First-principles data

Crystal  System  Theory  Lattice parameter a [angstrom]  Average distance from each atom to its closest neighbor [angstrom]  Thickness excluding van der Waals radii [angstrom]  Spacing d between monolayer centers in the bilayer [angstrom]
CoO₂  two-dimensional structure, bilayer, 0° twist, O atop O  r2SCAN+D3(BJ)  2.778  1.856  6.573  4.703